First-principles data

| compound | space group | case | method | remark | result |
|---|---|---|---|---|---|
| La2 Ni1 S1 | Cmcm | - | Meep, on r2SCAN | - | wire-grid PER at 248 nm 20.8 dB; 248 nm transmittance as a wire-grid polarizer 45 % |
| Ba1 Hf2 K1 Pb2 S12 Ta1 Ti1 | P-1 | - | Meep, on r2SCAN with the gap of HSE06 | - | wire-grid PER at 248 nm 55.1 dB; 248 nm transmittance as a wire-grid polarizer 41 % |
| B3 Re4 Ta2 | Ima2 | - | Meep, on r2SCAN+rVV10 | - | wire-grid PER at 248 nm 36.0 dB; 248 nm transmittance as a wire-grid polarizer 45 % |
| Ag4 Li2 Te3 | P-3m1 | - | Meep, on r2SCAN+D4 with the gap of HSE06 | - | wire-grid PER at 248 nm 42.2 dB; 248 nm transmittance as a wire-grid polarizer 41 % |
| double perovskite LiSr₂ReO₆ | I4/m | - | Meep, on r2SCAN with the gap of HSE06 | - | wire-grid PER at 248 nm 28.6 dB; 248 nm transmittance as a wire-grid polarizer 45 % |
| O8 Pb6 Ti1 | P2₁/c | gap: HSE06, wavelength: 248, period: 100, width: 30, height: 150 | Meep, on r2SCAN with the gap of HSE06 | - | wire-grid PER at 248 nm 49.9 dB; 248 nm transmittance as a wire-grid polarizer 41 % |
| Ta6C5 | R-3m | - | Meep, on r2SCAN+D4 | - | wire-grid PER at 248 nm 38.9 dB; 248 nm transmittance as a wire-grid polarizer 42 % |
| Al1 In2 Li3 Te6 | I-42d | gap: G0W0, wavelength: 248, period: 100, width: 30, height: 150 | Meep, on r2SCAN with the gap of G0W0 from r2SCAN | - | wire-grid PER at 248 nm 34.8 dB; 248 nm transmittance as a wire-grid polarizer 43 % |
| defect chalcopyrite zinc indium selenide | - | gap: HSE06, wavelength: 248, period: 100, width: 30, height: 150 | an index that was given by hand | with an index that was given by hand | wire-grid PER at 248 nm 63.6 dB; 248 nm transmittance as a wire-grid polarizer 41 %; index of refraction of the film at 248 nm 2.76; imaginary part of the film's refractive index at 248 nm 1.59 |
| In4SnBi4 | I4/m | - | Meep, on r2SCAN+rVV10 | - | wire-grid PER at 248 nm 17.9 dB; 248 nm transmittance as a wire-grid polarizer 56 % |
| Al6 C11 Zr7 | R-3m | - | Meep, on r2SCAN | - | wire-grid PER at 248 nm 60.6 dB; 248 nm transmittance as a wire-grid polarizer 41 % |
| VMoO5F | P31m | - | Meep, on r2SCAN+U with the gap of HSE06 | - | wire-grid PER at 248 nm 36.3 dB; 248 nm transmittance as a wire-grid polarizer 38 % |